First-principles data

Compound & Case & Functional & Remark & Result \\
\hline
a free-standing (100) film of 2 cation layers cut from polar orthorhombic (Pca21) ZrO2 & polar axis c, bare & one-shot HSE06 on r²SCAN+rVV10 orbitals and geometries & not checked against measurements; the film left that phase as it relaxed, and what it became depends on the search & slab energy in excess of the bulk crystal divided by the total area of both surfaces 1.202 J/m2; relative energy with the bulk monoclinic (P21/c) phase set to zero 1027.8 meV per cation \\
slab model of the orthorhombic Pca21 Hf$_{0.5}$Zr$_{0.5}$O$_2$ (011) surface (free-standing, 8 cation layers) & polar axis c, Hf and Zr in alternate planes, with 4 H2O taken up on each face per 37 Å² cell & one-shot HSE06 on r²SCAN+rVV10 orbitals and geometries & not checked against measurements; includes the effect of the field from its faces' net charge & surface excess energy per unit area relative to the parent crystal and gaseous H$_2$O at 0 K, averaged over both sides -0.207 J/m2; total energy referenced to the bulk monoclinic (P21/c) crystal and isolated H$_2$O molecules at T = 0 K 5.7 meV per cation \\
free-standing (101)-oriented film of polar orthorhombic HfO$_2$ (Pmn21, 8 cation layers thick) & indexed on a 3.4 × 5.1 × 3.8 Å cell, bare, faces named by its polarization as cut & LDA on r²SCAN+rVV10 geometries & not checked against measurements; the film left that phase as it relaxed, and what it became depends on the search & slab energy in excess of the bulk crystal divided by the total area of both surfaces 2.001 J/m2; relative energy with the bulk monoclinic (P21/c) phase set to zero 509.0 meV per cation; vacuum level difference between the polar faces (positive minus negative) 0.05 eV \\